Q: What does r²SCAN+rVV10 give for Li2In2GeSe6 in Cc, #9?
A: The max(me*, mh*) over all directions is 1.87 m_0.

Task: estimate the r²SCAN+rVV10 result for PtSnS in P213.
Answer: max(me*, mh*) over all directions 1.62 m_0

Task: estimate the r²SCAN+rVV10 result for Tl2Sn2S3 in C2/c, #15.
Answer: max(me*, mh*) over all directions 6.22 m_0

Task: estimate the r²SCAN+rVV10 result for PtGeSe in Pca21.
Answer: max(me*, mh*) over all directions 0.59 m_0